A two-dimensional (2D) nanosheet of Nb2W2MoS10 was studied in HSE06 (remark: doubtful), where its E_vac − E_F equals 6.00 eV.